DFT results

* CsCrO2 (I-4): r2SCAN meta-GGA maximum local magnetic moment 2.59 μ_B, μ_0M_s 0.48 T, min(E_non-FM) − EFM 39 meV per magnetic atom